[r²SCAN] V8WGe [Amm2]: density = 8.06 g/cm³, cohesive energy = 5.05 eV/atom, states at Fermi level = 1.099 per eV per atom
[r2SCAN+U] FeRuO4 [P2/c, No. 13]: density = 5.91 g/cm³, energy above competing phases = -21 meV/atom
[r²SCAN] Al3Sn2F17 [C2/c, No. 15]: density = 3.53 g/cm³, energy above competing phases = 41 meV/atom, cohesive energy = 4.73 eV/atom
[r²SCAN] La2SiO4 [P21, No. 4]: density = 5.45 g/cm³, energy above competing phases = 154 meV/atom, cohesive energy = 6.65 eV/atom, states at Fermi level = 0.10 per eV per atom
[r²SCAN] Sr2Fe3PoO6 [P42/mmc]: density = 4.52 g/cm³, energy above competing phases = 27 meV/atom, cohesive energy = 5.07 eV/atom
[r2SCAN+U] Rb2Ni2O5 [C2, No. 5]: density = 4.00 g/cm³, energy above competing phases = 289 meV/atom
[r²SCAN] IrAg [P4/nmm, No. 129]: density = 16.00 g/cm³, energy above competing phases = 31 meV/atom, cohesive energy = 4.97 eV/atom, states at Fermi level = 0.58 per eV per atom
[r2SCAN+rVV10] IrSb2O7 [Pnma], no spin: density = 8.12 g/cm³, cohesive energy = 4.63 eV/atom, states at Fermi level = 0.152 per eV per atom
[r2SCAN+rVV10] Ba2MnAuTe2F3 [C2/m, No. 12]: density = 6.26 g/cm³, energy above competing phases = 75 meV/atom, cohesive energy = 4.57 eV/atom
[r2SCAN+rVV10] 2H-molybdenum(IV) selenide: density = 6.81 g/cm³, energy above competing phases = -236 meV/atom, cohesive energy = 4.56 eV/atom; vs experimental value: density 6.9 g/cm³, cohesive energy 4.55 eV per atom (heats of formation)
[r2SCAN+rVV10] RbMnAs [P4/nmm, No. 129]: density = 4.58 g/cm³, energy above competing phases = -139 meV/atom, cohesive energy = 3.11 eV/atom
[r2SCAN+rVV10] AgBi2Te4 [P3m1, No. 156]: density = 7.80 g/cm³, energy above competing phases = 16 meV/atom, cohesive energy = 2.80 eV/atom, states at Fermi level = 0.21 per eV per atom
[r2SCAN+U+rVV10] BiCoGaO6 [P321, No. 150]: density = 7.68 g/cm³, energy above competing phases = 133 meV/atom
[r²SCAN] copper(I) orthovanadate [C2/c, No. 15]: density = 5.55 g/cm³, energy above competing phases = 27 meV/atom, cohesive energy = 4.82 eV/atom
[r2SCAN+rVV10] Fe2Ga2Te5 [P-1, No. 2]: density = 5.71 g/cm³, energy above competing phases = 61 meV/atom, cohesive energy = 3.36 eV/atom, states at Fermi level = 0.32 per eV per atom
[r2SCAN+U] MnTiO(PO4) [C2/c, No. 15]: density = 3.77 g/cm³, energy above competing phases = 16 meV/atom
[r2SCAN+rVV10] Sn2Nb2O5 [P-1, No. 2]: density = 5.69 g/cm³, energy above competing phases = 63 meV/atom, cohesive energy = 6.08 eV/atom, states at Fermi level = 0.06 per eV per atom
[r²SCAN] PtAu2O5 [Imma, No. 74], non-spin-polarized: density = 9.47 g/cm³, cohesive energy = 3.56 eV/atom, states at Fermi level = 0.453 per eV per atom
[r²SCAN] divanadium phosphide [Pnma, No. 62]: density = 5.86 g/cm³, energy above competing phases = -9 meV/atom, cohesive energy = 5.11 eV/atom, states at Fermi level = 0.64 per eV per atom
[r2SCAN+rVV10] Hg2Te [P-4m2, No. 115]: density = 9.42 g/cm³, energy above competing phases = 94 meV/atom, cohesive energy = 1.34 eV/atom, states at Fermi level = 0.35 per eV per atom
[r²SCAN] PbIrO4 [P1]: density = 10.08 g/cm³, energy above competing phases = 102 meV/atom, cohesive energy = 4.46 eV/atom, states at Fermi level = 0.30 per eV per atom
[r²SCAN] In2HfO5 [Pnma, No. 62]: density = 7.94 g/cm³, energy above competing phases = 111 meV/atom, cohesive energy = 5.64 eV/atom
[r²SCAN] Ru4B [P63/mmc, No. 194]: density = 11.29 g/cm³, energy above competing phases = 123 meV/atom, cohesive energy = 6.29 eV/atom, states at Fermi level = 0.69 per eV per atom
[r2SCAN+rVV10] NbCuSiSb [Cmcm, No. 63]: density = 7.14 g/cm³, energy above competing phases = 96 meV/atom, cohesive energy = 4.94 eV/atom, states at Fermi level = 0.29 per eV per atom